* MnGaCr4S8 (F-43m): DFT (r2SCAN) compression modulus 85 GPa
* monoclinic La₃Cu₄Al₂ (#12): DFT (r2SCAN) shortest Cu–Al distance 2.48 angstrom, shortest La–Cu distance 2.97 angstrom
* Heusler LiNi₂Ge (#225): DFT (r2SCAN) mean Bader effective charge QB of Li 0.83 e, mean Bader effective charge QB of Ni -0.31 e, mean Bader effective charge QB of Ge -0.20 e
* cubic Ca₆Mg₂O (#225): DFT (r2SCAN) L* value 83, a* -4, yellowness (b*) 3, CIELAB chroma C* 5
* tetragonal HfRhIrIn (#119): DFT (r2SCAN) average volume per atom 16.8 Å³/atom
* cubic KAu₃TiSe₄ (#215): r²SCAN+rVV10 formation energy per atom -0.59 eV atom⁻¹
* monoclinic Ba₆RhAg₂ (#14): DFT (r2SCAN) formation energy per atom -0.22 eV atom⁻¹
* orthorhombic K₃AsSe₄ (#62): r²SCAN+rVV10 Vzz at the As nucleus -2.66 ×10²¹ V/m², ηQ(As) 0.88, magnitude of e²qQ/h at the As site 20.0 MHz, highest pure quadrupole resonance frequency of arsenic 11.2 MHz
* SrNiGe (C2/m): DFT (r2SCAN) electronic DOS at the Fermi energy 0.54 per eV per atom
* monoclinic NaCeP₄O₁₂ (#14): r²SCAN+U formation energy per atom -2.75 eV atom⁻¹
* Y2CoZn (Amm2): DFT (r2SCAN) shortest Co–Zn distance 2.61 angstrom, shortest Y–Zn distance 2.90 angstrom, shortest Y–Co distance 2.92 angstrom
* hexagonal Zr₃MnAl₃Si₂ (#189): DFT (r2SCAN) net magnetic moment μ 0.00 Bohr magnetons per atom
* rhombohedral CaAl₂GeO₆ (#148): hybrid DFT (HSE06) theoretical energy gap 6.61 eV
* monoclinic Na₃PaGe₂Se₆ (#12): r²SCAN+rVV10 shifted to the HSE06 gap theoretical energy difference ΔE (absorption onset minus band gap) 0.34 eV, E_onset (direct absorption, α = 10/μm) 2.68 eV, linear absorption coefficient (direct transitions, 589 nm) 0.054 per μm, theoretical maximum power conversion efficiency of a 0.5 μm thick solar cell from direct absorption 14.1 %
* orthorhombic Co₃Pt₅ (#65): DFT (r2SCAN) magnitude of the Co spin magnetic moment with spin-orbit coupling 2.25 μ_B, magnitude of the Pt spin magnetic moment with spin-orbit coupling 0.40 μ_B, spin contribution to the total magnetic moment with SOC 8.34 μB per formula unit
* Cu5SnGe (P4/mmm): DFT (r2SCAN) Fermi-level density of states g(EF) in the presence of SOC 0.28 per eV per atom